## ZnCuBe4 (space group F-43m), neutral copper antisite on the zinc site (Cu_{Zn}), 48-atom host supercell
PBE+D3 results
remark: doubtful
density of states within about 0.4 eV of the Fermi level: 0.152 states/eV per atom

## ReMo2WS8 (space group Imm2), nitrogen at the sulfur position (N_{S}) (site 4 of 4), doped with 6.25% nitrogen
optB88-vdW results
remark: doubtful
density of states within about 0.4 eV of the Fermi level: 0.176 states/eV per atom

## W3NbSe8 (space group Pmm2), neutral selenium-site vacancy (V_{Se}) (site 1 of 4), 24-atom host supercell
GFN1-xTB (tight binding) results
density of states within about 0.4 eV of the Fermi level: 0.347 states/eV per atom

## SrHg (space group Pm-3m), Ag substituting for Hg, 1 in 16
GGA-PBE results
density of states within about 0.4 eV of the Fermi level: 0.710 states/eV per atom

## Li5In4 (space group P-3m1), Al substituting for In (next to 3 In and 11 Li), 1 in 16
r2SCAN+rVV10 results
density of states within about 0.4 eV of the Fermi level: 0.164 states/eV per atom

## TiPt3Si4 (space group Pm), neutral Si vacancy (site 3 of 4), 32-atom cell
rev-vdW-DF2 results
density of states within about 0.4 eV of the Fermi level: 0.519 states/eV per atom

## Sn3TiS4Te4 (space group R3m), neutral sulfur-site vacancy (V_{S}) (next to 2 Sn and 1 Ti), 24-atom host supercell
GGA-PBEsol results
density of states within about 0.4 eV of the Fermi level: 0.362 states/eV per atom

## alpha-manganese(II) telluride, neutral tellurium-site vacancy (V_{Te}), 36-atom host supercell
r2SCAN meta-GGA results
density of states within about 0.4 eV of the Fermi level: 0.267 states/eV per atom
spin polarisation near the Fermi level: -1.13 %
net spin moment of the cell: 0.220 μB
largest spin moment on one atom: 4.317 μB

## SnVS4, ultrathin sheet
WC results
density of states within about 0.4 eV of the Fermi level: 0.501 states/eV per atom
spin polarisation near the Fermi level: 48.53 %
largest spin moment on one atom: 0.705 μB

## PbTaSe2 (space group P-6m2)
optB88-vdW results
remark: doubtful
density of states within about 0.4 eV of the Fermi level: 0.398 states/eV per atom

## Zr3CN2 (space group P-1), silicon at the carbon position (Si_{C}), 1/4 substitution
GGA-PBEsol results
density of states within about 0.4 eV of the Fermi level: 0.300 states/eV per atom

## Sn2Si3Ge5 (space group Cm), indium at the tin position (In_{Sn}) (site 2 of 2), 1/6 substitution
AM05 results
density of states within about 0.4 eV of the Fermi level: 0.108 states/eV per atom

## AlTlPSb (space group P3m1)
r2SCAN meta-GGA results
density of states within about 0.4 eV of the Fermi level: 0.164 states/eV per atom

## GeSi2C2Sn (space group P3m1)
GGA-PBE results
density of states within about 0.4 eV of the Fermi level: 0.116 states/eV per atom

## WSiC2 (space group P6_3mc)
r2SCAN meta-GGA results
density of states within about 0.4 eV of the Fermi level: 0.358 states/eV per atom

## AuSrSi3 (space group I4mm)
r2SCAN meta-GGA results
density of states within about 0.4 eV of the Fermi level: 0.244 states/eV per atom

## Mo3WSe2Te6, neutral tungsten antisite on the tellurium site (W_{Te}) (site 3 of 6) in a sheet, 24-atom host supercell
rVV10 results
density of states within about 0.4 eV of the Fermi level: 0.377 states/eV per atom

## delafossite silver nickelate (space group R-3m), neutral silver antisite on the nickel site (Ag_{Ni}), 28-atom host supercell
GGA-PBE results
density of states within about 0.4 eV of the Fermi level: 0.498 states/eV per atom
spin polarisation near the Fermi level: 52.33 %
net spin moment of the cell: 3.913 μB
largest spin moment on one atom: 0.620 μB

## NiTeSe (space group P3m1)
r2SCAN meta-GGA results
density of states within about 0.4 eV of the Fermi level: 0.439 states/eV per atom

## BiRuO3 (space group R3c)
revTPSS results
remark: doubtful
density of states within about 0.4 eV of the Fermi level: 0.612 states/eV per atom

## MoNbS3Se, chlorine at the sulfur position (Cl_{S}) (site 1 of 3) in a sheet, doped with 5.56% chlorine
GFN1-xTB (tight binding) results
remark: doubtful: the average over energy may be far from the value at the Fermi level itself, and can even change the other way
density of states within about 0.4 eV of the Fermi level: 0.519 states/eV per atom

## germanium carbide (space group C2), gallium at the germanium position (Ga_{Ge}) (site 1 of 3), 1/15 substitution
r2SCAN meta-GGA results
density of states within about 0.4 eV of the Fermi level: 0.236 states/eV per atom

## NbTaCN (space group P3m1)
PW91 results
density of states within about 0.4 eV of the Fermi level: 0.371 states/eV per atom

## spinel Rh2CuSe4
GGA-PBE results
remark: doubtful
density of states within about 0.4 eV of the Fermi level: 0.466 states/eV per atom